tetragonal NiCu<sub>4</sub> in I4/mmm, tetragonal
functional: DFT-PBEsol
formation energy from the elements: 0.01 eV/atom

monoclinic CsZnBr<sub>3</sub> in C2/m, monoclinic
functional: DFT (LDA)
remark: doubtful: it relaxed to a cell whose proportions differ from the given one's by over 8%
average electron effective mass: 0.31 mₑ

orthorhombic Cu<sub>3</sub>NiTe<sub>2</sub>Se<sub>2</sub> in Cmm2, orthorhombic
functional: AM05
formation energy from the elements: 0.06 eV/atom

hexagonal SrZn<sub>2</sub> in P6<sub>3</sub>/mmc, hexagonal
functional: DFT-PBEsol
average DOS within approximately ±0.4 eV of the Fermi level: 0.524 states/eV per atom

tetragonal Ni<sub>7</sub>SiAl<sub>8</sub> in I4/mmm, tetragonal, short dopant–dopant distance
functional: DFT (r2SCAN)
minimum Si–Si separation: 3.141 angstrom

monoclinic Cs<sub>2</sub>AsP<sub>2</sub> in C2/m, monoclinic
functional: DFT (r2SCAN)
volume per atom: 37.8 A^3/atom

orthorhombic Mg<sub>2</sub>SnZnO<sub>4</sub> in Pmm2, orthorhombic
functional: HSE06+D3(BJ)
calculated largest energy gap near the Fermi level: 1.792 eV
calculated ε(lowest unoccupied) − ε(highest occupied): 1.792 eV

rhombohedral BaSrLa<sub>2</sub>CoTe<sub>2</sub>O<sub>12</sub> in R3, rhombohedral
functional: DFT-PBEsol
calculated bandgap: 0.27 eV

stannite Cu2ZnSiTe4 in I-42m, Mo substituting for Si, 1 in 5
functional: hybrid DFT (HSE06)
remark: doubtful: it includes the strain energy of another functional's geometry
substitution energy E<sub>sub</sub>: 1.37 eV

(100)-oriented orthorhombic LaSe<sub>2</sub> surface in Immm, orthorhombic, d<sub>slab</sub> = 6.4 Å
functional: DFT (LDA)
remark: doubtful: it includes the strain energy of another functional's geometry
surface energy per unit area: 0.87 J m⁻²

(0001)-oriented hexagonal Mg<sub>2</sub>PdAl surface in P6<sub>3</sub>/mmc, hexagonal, d<sub>slab</sub> = 8.6 Å
functional: mBEEF
remark: doubtful: it includes the strain energy of another functional's geometry
surface energy per unit area: 0.89 J m⁻²

Ti<sub>5</sub>In, slab cut parallel to the (010) plane, thickness of about 12 Å, with substitution of the outermost Ti by Nb
functional: DFT-PBEsol
work function: 4.78 eV